Computed values

* Fe-for-W substitution in a freestanding 2H-phase WSe2 monolayer: rev-vdW-DF2 (remark: not checked against measurements) neutral formation energy with elemental references body-centred cubic iron and tungsten 2.18 eV
* Y-for-Mo substitution in a freestanding 2H-phase MoS2 monolayer: HSE (remark: a lower bound, as the guest's own compounds aren't counted; not checked against measurements) E_f(q = 0), Mo-rich, μ_Y = μ(hcp Y) 1.39 eV, E_f(q = 0), S-rich, μ_Y = μ(hcp Y) -1.53 eV
* cobalt adatom on a free-standing trigonal-prismatic (2H) WS2 monolayer: r2SCAN+rVV10 (remark: not checked against measurements) formation energy of the neutral defect relative to hcp Co 2.75 eV